Simulation summary

The (110) surface of δ-NiIn (space group Pm-3m) (ending in NiIn over NiIn) was studied in r2SCAN, where its out-of-plane displacement of outer nickel atoms (positive away from the slab centre) equals -0.15 Å and its out-of-plane displacement of outer indium atoms (positive away from the slab centre) equals 0.17 Å.

Within r2SCAN with HSE06 band edges, an oxygen self-interstitial (O(i)) in MgZn3O4 (space group No. 8) (remark: further charges may be stable) is found to have a (0/2-) charge transition level above the VBM of 2.70 eV and a (0/2-) charge transition level below the CBM of 0.38 eV.

Within HSE06, Al on Ge's site in GeAs2O4 (space group P21/c) is found to have a (+/0) charge transition level above the VBM of 2.37 eV and a (+/0) charge transition level below the CBM of 1.61 eV.

A neutral Ga vacancy in Mg2Rh5GaB2 (space group P4/mbm) (Ga-rich) was studied in r2SCAN, where its defect formation energy equals 2.9 eV.

Within r2SCAN, Hf5Si3N (10-10) (space group No. 193) (outermost layer Si, subsurface Hf) is found to have a work function φ of 4.4 eV.

An interstitial hydrogen atom (H(i)) in α-stannous selenide (space group No. 62) (in the growth that favours it most) was studied in r2SCAN+rVV10 with HSE06 band edges, where its energy of defect formation with the Fermi level at the gap centre equals 1.55 eV.

Zr4NbC5 (101) (space group No. 139) (outermost layer a half-occupied layer of C, subsurface Zr, C, Zr, C and Nb) was studied in r2SCAN, where its work function φ equals 3.3 eV.

A neutral oxygen vacancy (Vac(O)) in brannerite-type zinc metavanadate (site 4i at 0.35 0 0.89, O-rich) was studied in r2SCAN, where its unrelaxed formation energy E_f equals 4.96 eV and its ΔM_tot equals 2 μ_B.

A beryllium substitutional on aluminum (Be(Al)) in aluminium arsenide (AlAs) was studied in HSE06, where its total magnetic moment in charge state -1 equals 0 μ_B.

Within r2SCAN+rVV10 with HSE06 band edges, interstitial S in Ba2TiS4 (space group Pnma) (in the growth that favours it most) is found to have an energy of defect formation with the Fermi level at the gap centre of 0.44 eV.

A dilute Mn solute in Pt5Se4 (space group P21/c) was studied in r2SCAN (remark: it replaces Pt), where its solution energy E_sol at solute saturation equals 0.78 eV, its solute-induced volume change equals 1.0 Å³ per solute atom and its μ_solute equals 3.7 μ_B.

Within HSE06, a silicon substitutional on gallium (Si(Ga)) in AgZn2GaSe4 (space group No. 121) is found to have a (+/0) charge transition level above the VBM of 1.82 eV and a (+/0) charge transition level below the CBM of 0.02 eV.

Within HSE06, Ag3PdF7 (110) (space group No. 8) (outermost layer Ag, subsurface F, from the bulk band edges) is found to have a conduction band minimum below the vacuum level of 6.3 eV.

Within r2SCAN, Mg4Pt3Au (100) (space group No. 123) (outermost layer a half-occupied layer of Mg, subsurface Pt3Au) is found to have an out-of-plane displacement of outer magnesium atoms (positive away from the slab centre) of -0.07 Å.

A platinum substitutional on gallium (Pt(Ga)) in beta-gallium sesquioxide (space group No. 12) (site 4i at 0.34 0 0.19) was studied in HSE06 (remark: further charges may be stable), where its zero-phonon line for hole capture in charge state 0 equals 3.48 eV, its structural relaxation energy after a defect of charge 0 captures a hole equals 1.53 eV, its mean energy of the phonons coupled to hole capture by a centre of charge 0 equals 58 meV, its lower bound on the electron–phonon coupling strength (Huang–Rhys S) for hole capture at defect charge 0 equals 26.5, its ΔEb (classical, nonradiative hole capture, q = 0) equals 0.62 eV and its emission peak energy for radiative hole capture in charge state 0 equals 1.95 eV.

Within r2SCAN with HSE06 band edges, a silicon substitutional on vanadium (Si(V)) in epsilon-silver vanadium oxide (site 4i at 0.37 0 0.58) (remark: further charges may be stable) is found to have a number of unpaired spins in charge state +2 of 1, a number of unpaired spins in charge state 0 of 1 and a number of unpaired spins in charge state -1 of 0.00.